{"compound": "a-Si3N4 with 4.3 NH2/nm² and 4.3 NH/nm²", "system": "reaction Mo(CO)6 → Mo(CO)5* + CO at a full inhibitor layer of butanal (bound by butanal → C4H8O*; 0.9 per nm²), A = 1.16 nm² per cell", "method": "HSE06-D3(BJ)//r2SCAN+rVV10", "remark": "not checked against measurements; its edge-sharing tetrahedra may be unusually reactive; one patch of a glass that a learned potential made; the slab has a lower form", "transition-state energy (relative to the separated reactants) [eV]": 0.52, "activation barrier (from the adsorbed state) [eV]": 1.21, "shift of the transition-state energy by the inhibitor (inhibited less uninhibited surface, each at its best site) [eV]": 0.03, "reaction energy (from the separated reactants to the adsorbed products) [eV]": -0.17, "reaction energy (from the separated reactants to the separated products) [eV]": 0.00}
{"compound": "amorphous SiO2 of ordinary density, built by bond switching", "system": "reaction Si-O + HF → Si-F + H-O of one molecule with one Si-O bond, at one 1.64 Å bond picked for a low transition state, with the attacked Si bonded to 4 O, and the leaving O to 2 Si at an angle of 129° to the bond", "method": "r2SCAN+rVV10", "remark": "barely checked against measurements; the glass is a bond-switching model; probably about 0.2 eV too low, to judge by coupled cluster on molecules; the highest of 2 saddles", "transition-state energy (relative to the free gas and the empty glass) [eV]": 0.31, "activation barrier (from the molecule's lowest state beside the bond) [eV]": 0.91}
{"compound": "a-Al2O3", "system": "reaction Al-O + H2S → Al-SH + H-O of one molecule with one Al-O bond, one site selected for a low-lying transition state and product, d(Al–O) = 1.88 Å, ∠Al–O–Al = 94° and 131° involving this bond, attacked Al with 5 O neighbors, leaving O with 3 Al", "method": "rev-vdW-DF2 on r2SCAN+rVV10 geometries", "remark": "barely checked against measurements; a learned potential made the glass; other bonds change too; probably about 0.2 eV too low, to judge by coupled cluster on molecules; the search is unsure in glasses with a metal; the attacked bond doesn't fully break; a higher saddle may lie on the way", "transition-state energy (relative to the free gas and the empty glass) [eV]": 0.96, "activation barrier (from the molecule's lowest state beside the bond) [eV]": 0.33}
{"compound": "pristine Cu(111)", "system": "reaction [C2F3O2]* + HfCp(NMe2)3 → NMe2* + [C2F3O2]Hf(C5H5)(NMe2)2* (HfCp(NMe2)3 = (cyclopentadienyl)tris(dimethylamido)hafnium) at a full inhibitor layer of CF3COOH (bound by CF3COOH → C2O2F3* + ½ H2; 6.1 per nm²), less one molecule per cell,, A = 1.48 nm² per cell", "method": "r2SCAN+rVV10", "remark": "not checked against measurements; from a constrained structure, not a true saddle", "transition-state energy (relative to the separated reactants) [eV]": 0.87}
{"compound": "pristine Ru(0001)", "system": "reaction Ru(tmm)(CO)3 → Ru(tmm)(CO)2* + CO* (Ru(tmm)(CO)3 = tricarbonyl(trimethylenemethane)ruthenium) at a full inhibitor layer of ethanethiol (bound by EtSH → C2H5S* + ½ H2; 6.3 per nm²), less one molecule per cell,, A = 1.57 nm² per cell", "method": "optB88-vdW//r2SCAN+rVV10", "remark": "not checked against measurements; the inhibitors move aside, over an unknown barrier; the top may be a constrained point on the way into the layer", "transition-state energy (relative to the separated reactants) [eV]": 1.57, "shift of the transition-state energy by the inhibitor (inhibited less uninhibited surface, each at its best site) [eV]": 4.72}
{"compound": "pristine W(110)", "system": "reaction [C4H10O3P]H* + Hf(MeCp)2Me(OMe) → [C4H10O3P]Hf(MeCp)2(OMe)* + CH4 (Hf(MeCp)2Me(OMe) = methoxo(methyl)bis(methylcyclopentadienyl)hafnium) at a full inhibitor layer of butylphosphonic acid (bound by BuPO3H2 → PC4H10O3* + ½ H2; 5.4 per nm²), less one molecule per cell,, A = 1.48 nm² per cell", "method": "rev-vdW-DF2//r2SCAN+rVV10", "remark": "not checked against measurements; the reference layer relaxed to a lower form", "transition-state energy (relative to the separated reactants) [eV]": 1.11, "activation barrier (from the adsorbed state) [eV]": 1.69}
{"compound": "amorphous SiBCN with 8% H (modelled as Si28B24N54C8H10)", "system": "reaction Si-C + H2 → Si-H + H-C of one molecule with one Si-C bond, mean over 3 typical bonds", "method": "rev-vdW-DF2 on r2SCAN+rVV10 geometries", "remark": "barely checked against measurements; the glass is a bond-switching model; this glass's gap and easiest reactions may be those of defects; probably about 0.2 eV too low, to judge by coupled cluster on molecules; many such bonds gave no path", "transition-state energy (relative to the free gas and the empty glass) [eV]": 2.99, "activation barrier (from the molecule's lowest state beside the bond) [eV]": 1.53}
{"compound": "bare Mo(110)", "system": "reaction [C5H4N]* + Mo(NtBu)2(NMe2)2 → NMe2* + [C5H4N]Mo(NtBu)2(NMe2)* (Mo(NtBu)2(NMe2)2 = bis(tert-butylimido)bis(dimethylamido)molybdenum) at a full inhibitor layer of pyridine (bound by pyridine → C5H4N* + ½ H2; 4.6 per nm²), less one molecule per cell,, 1.54 nm² cell", "method": "r2SCAN+rVV10", "remark": "not checked against measurements; from a constrained structure, not a true saddle", "transition-state energy (relative to the separated reactants) [eV]": 0.93}
{"compound": "amorphous HfO2 with 6.7 OH/nm²", "system": "reaction O-H* + HfCl4 → O-HfCl3* + HCl at a full inhibitor layer of trimethoxy(phenyl)silane (bound by SiPh(OMe)3 + H* → SiC8H11O2* + CH4O; 2.5 per nm²), A = 1.19 nm² per cell", "method": "r2SCAN+rVV10", "remark": "not checked against measurements; an unconfirmed saddle; one patch of a glass that a learned potential made; other bonds change too", "transition-state energy (relative to the separated reactants) [eV]": 0.39, "activation barrier (from the adsorbed state) [eV]": 1.38, "shift of the transition-state energy by the inhibitor (inhibited less uninhibited surface, each at its best site) [eV]": 2.03}
{"compound": "bare TiN(100)", "system": "reaction Ru(tmm)(CO)3 → Ru(tmm)(CO)2* + CO* (Ru(tmm)(CO)3 = tricarbonyl(trimethylenemethane)ruthenium) at a full inhibitor layer of hexafluoroacetylacetone (enol) (bound by Hhfac → C5HO2F6* + ½ H2; 2.8 per nm²), less one molecule per cell,, 1.78 nm² cell", "method": "rev-vdW-DF2//r2SCAN+rVV10", "remark": "not checked against measurements; its electronic state is in doubt; the inhibitors move aside, over an unknown barrier", "transition-state energy (relative to the separated reactants) [eV]": 1.20, "activation barrier (from the adsorbed state) [eV]": 1.61, "shift of the transition-state energy by the inhibitor (inhibited less uninhibited surface, each at its best site) [eV]": 1.50, "reaction energy (from the separated reactants to the adsorbed products) [eV]": 0.87}
{"compound": "otherwise H-covered 4H-SiC(0001)", "system": "reaction SiH2(g) + CH3* → CH2(SiH3)* (insertion in a surface bond) at a surface Si atom, H* on an Si next to the site, 0.98 nm² cell", "method": "ωB97M-V//r2SCAN+rVV10", "remark": "not checked against measurements; a structure isn't fully relaxed", "transition-state energy (relative to the separated reactants) [eV]": 0.80}
{"compound": "P-doped silica glass (PSG, atomic P/Si = 1/8, Si32P4O74 supercell)", "system": "reaction P-O + NH3 → P-NH2 + H-O of one molecule with one P-O bond, one bond selected for low ETS, r = 1.59 Å, CN(attacked P) = 4 O, CN(leaving O) = 2 P, θ(P–O–P) = 132°", "method": "r2SCAN on r2SCAN+rVV10 geometries", "remark": "barely checked against measurements; the glass is a bond-switching model; probably about 0.2 eV too low, to judge by coupled cluster on molecules; the highest of 2 saddles; a higher saddle may lie on the way", "transition-state energy (relative to the free gas and the empty glass) [eV]": 1.28, "activation barrier (from the molecule's lowest state beside the bond) [eV]": 1.41}